HfZrO4 [Pc], vacancy of O next to a vacancy of Zr, on the O site with 1 Hf + 2 Zr neighbours at a mean 2.11 Å, net spin 0 μB at charge 0 and 1 μB at charge -1; HISS (remark: one charge is never the lowest (negative U)); ΔQ (0/-1) 4.01 amu^½ Å; largest atomic displacement between the 0 and -1 charge states 0.61 angstrom